Calculated properties

An O atom (bonded to 2 Ga and 1 Zn; 3.23 Å from the defect) at interstitial H (charge +1; as a hydroxyl; nearest metals Ga at 2.3 Å, Zn at 2.4 Å, Ga at 2.4 Å, Ga at 2.6 Å and Zn at 2.7 Å) in amorphous ternary oxide containing gallium and zinc in a mole ratio of 1 to 2 was studied in DFT-r2SCAN (remark: such values missed their lab check; a learned potential made the glass), where its nuclear quadrupole coupling constant C_Q of ¹⁷O equals 5.68 MHz and its quadrupole asymmetry parameter η equals 0.52.
Within G0W0@ωB97X-D3(BJ)//ωB97X-D3(BJ), gaseous TiCl3(NHtBu) (name: (tert-butylamido)trichlorotitanium) (remark: not checked against measurements) is found to have an EB of occupied level 13 (numbered from the HOMO, degenerate levels grouped) of 14.8 eV, an EB of occupied level 14 (numbered from the HOMO, degenerate levels grouped) of 15.8 eV, an EB of occupied level 15 (numbered from the HOMO, degenerate levels grouped) of 16.0 eV, an EB of occupied level 16 (numbered from the HOMO, degenerate levels grouped) of 16.7 eV, an EB of occupied level 17 (numbered from the HOMO, degenerate levels grouped) of 19.1 eV and an EB of occupied level 18 (numbered from the HOMO, degenerate levels grouped) of 22.9 eV.
Within DD-RSH-CAM, Au on Mg's site in rutile MgF2 in P42/mnm (remark: a further charge may be stable; the carriers may be the host's own; a charge may not be stable; this method missed its lab check) is found to have a highest stable defect charge state of 2 e.
the reaction SiBr3CH3* → SiBr3* + CH3* on Si-terminated ZrSi2(021) (axes c < a < b) was studied in harmonic transition-state theory on RPBE//rev-vdW-DF2 (remark: only an estimate, as no saddle converged; further bonds break past the saddle; the reactant is unbound in this method, so this means little), where its log10(kf/s⁻¹) at 200 °C equals -5.7, its log10(kf/s⁻¹) at 300 °C equals -2.5 and its log10(kf/s⁻¹) at 400 °C equals -0.3.
Within RPBE at r²SCAN's lattice, a vacancy–F defect pair (V_Ca–Fᵢ) in fluorite calcium fluoride (C3v-symmetric defect, net charge -1) (remark: the structure may be metastable in r2SCAN) is found to have a d(F–F) at the defect of 1.440 Å.
A Si atom (in C5H16NSi, which has no bond to the surface; bonded to 3 C and N) of reacted SiMe3(NMe2) (turned into C5H16NSi (with H from the slab, with no bond to the surface)) on GaN(0001), with OH on three in four of the top Ga atoms and H2O on the rest (coverage 0.95 per nm²) was studied in HSE06 ΔSCF on r²SCAN+rVV10 geometries (remark: not checked against measurements; the slab has an unscreened polarization field; the surface is metastable, as it has a lower form; other products may be lower), where its Si 2p3/2 CLS (reference: Si bonded to N and 3 C in SiMe3(NMe2) vapor) equals 1.20 eV.
Within r²SCAN+rVV10, H at the coincidence interface of Cu(111) with two sheets of 2H-MoS2 (solute at the most stable interstitial site, one per 1.04 nm², 19:12 coincidence cell, 6.6° rotation, MoS₂ strained by -0.2% and -0.2%) (remark: not checked against measurements; an idealized interface, with no sites tried inside the MoS2) is found to have an energy of the segregated solute minus that of the solute on an interstitial site in bulk Cu of -0.06 eV.
single Ta atom on free-standing monolayer 1H-MoTe₂ with one Te of the top layer substituted by O (transition state for permeation through the layer) was studied in r²SCAN+rVV10 (remark: the top is a crossing of two electronic states; the path crosses beside the opening), where its height above the mid-plane of the sheet equals -2.94 Å, its Bader charge on the Ta atom equals 0.83 e, its shortest Ta–Te interatomic distance equals 2.59 Å, its shortest Ta–Mo interatomic distance equals 2.90 Å and its distortion energy of the sheet equals 1.09 eV.
Within PBEsol on HSE06 geometries, an In–H defect pair (In_Hf–Hᵢ) in monoclinic hafnium oxide (charge -1, spin 1/2, about C1 symmetry, nucleus: Hf with 7 O at 2.04 to 2.26 Å, 5.65 Å from the atom with the most spin) (remark: hardly checked against measurements for such a metal; this charge is never the stable one; the orbital term is left out, and may be large; the isotropic part lacks core polarization) is found to have an isotropic hyperfine coupling constant of ¹⁷⁷Hf of 17.3 MHz and a ¹⁷⁷Hf anisotropic hyperfine parameter b (A∥ = a + 2b) of -0.50 MHz.
Within HSE06 on r²SCAN geometries, a Ga atom (bonded to 5 O; 3.66 Å from the defect) at interstitial H (charge +1; as a hydroxyl; nearest metals Ga at 2.4 Å, In at 2.6 Å, In at 2.7 Å, In at 3.0 Å and Ga at 3.1 Å) in amorphous ternary oxide containing indium and gallium in a mole ratio of 1 to 2 (remark: such values missed their lab check; a learned potential made the glass) is found to have a ⁷¹Ga NMR quadrupolar coupling parameter C_Q of 23.5 MHz.
Within transition-state theory on r²SCAN+rVV10, a single B adatom on the Pt(100) surface (remark: this method missed its lab check on barriers; the saddle lies beneath the surface; the prefactor is assumed, and may be tenfold off) is found to have a surface-diffusion hop rate per path, lowest-barrier direction, 25 °C of 7.8e-12 s⁻¹, a surface-diffusion hop rate per path, lowest-barrier direction, 100 °C of 6.2e-07 s⁻¹, a surface-diffusion hop rate per path, lowest-barrier direction, 250 °C of 0.26 s⁻¹ and a surface-diffusion hop rate per path, lowest-barrier direction, 400 °C of 360 s⁻¹.
A C–Ga defect pair (C_O–Ga_Al) in sapphire (alumina) (global-minimum configuration found for each charge state) was studied in DD-r²SCAN (remark: not checked against measurements), where its (0/-) defect level above the top of the valence band equals 4.64 eV, its pressure coefficient of the (0/-1) charge transition level with respect to the valence band edge equals 9 meV/GPa and its rate of change with pressure of EC − ET for the (0/-1) level equals 42 meV/GPa.
Within ωB97M-V//ωB97X-D3(BJ), the gas-phase dissociative ionization e⁻ + SbMe2(tBu) → SbMe(tBu)⁺ + CH3 + 2 e⁻ (remark: not checked against measurements) is found to have a thermochemical threshold at 0 K of 9.70 eV.
Ru substituting for Ge (Ru_Ge) in tetragonal germanium dioxide (spin magnetic moments of 3 and 2 μB in charge states +1 and 0, respectively) was studied in DFT-HSE06 (remark: such values missed their lab check), where its E(q = +1, Req of q = 0) − E(q = +1, Req of q = +1) equals 0.71 eV, its mean number of phonons emitted (Huang–Rhys factor) on relaxing in charge state +1 from the charge 0 geometry equals 10, its effective phonon energy at charge +1, +1/0 configuration coordinate equals 58 meV, its E(q = 0, Req of q = +1) − E(q = 0, Req of q = 0) equals 0.72 eV, its mean number of phonons emitted (Huang–Rhys factor) on relaxing in charge state 0 from the charge +1 geometry equals 10 and its effective phonon energy at charge 0, +1/0 configuration coordinate equals 59 meV.
Within LC-ωPBE-D3(BJ)/SMD//B3LYP-D4, hydrolytic cleavage of the silicon–germanium bond of the SiGe model compound SiH(OH)₂-GeH₃ facilitated by aqueous NH₃ (associative pathway, 3 additional explicit waters, etchant concentration 1 mol/L) (remark: this method missed its lab check; ωB97M-V's barriers for Ge and SiGe are far above those from measured etch rates) is found to have a Gibbs energy of activation at 25 °C taken as the largest increase from the reactants or any preceding minimum of 51.5 kJ mol⁻¹ and a common logarithm of the transition-state theory (TST) rate per bond per second in 1 molar etchant at 25 °C of 3.8.
a single Ar atom inserted into amorphous WSi₂ (mean over cells, most stable site half filled in equilibrium with ideal Ar gas) was studied in RPBE on rescaled r²SCAN geometries (remark: not checked against measurements; a site's energy may be too low, if the glass itself settled; a cell of the glass isn't fully settled; a most stable site has a host atom moved to another place, and a lower one may have been missed; a learned potential made the glass), where its log₁₀(P_gas/1 bar) at T = 25 °C equals 84.7, its log₁₀(P_gas/1 bar) at T = 100 °C equals 69.1 and its log₁₀(P_gas/1 bar) at T = 400 °C equals 41.3.